VASP (PBE, half hole) predicts that a surface of HO–Si(O)(O)–Si–NH2 dimers at a strain of +1% has a O 1s shift of 0.75 eV, a Si 2p shift of the left atom of 2.72 eV and a Si 2p shift of the right atom of 0.82 eV.
VASP (PBE, half hole) predicts that a surface of H3C–Si(O)(O)–Si–OH dimers at a strain of +1% has a O 1s shift of -0.12 eV and a Si 2p shift of the left atom of 2.16 eV.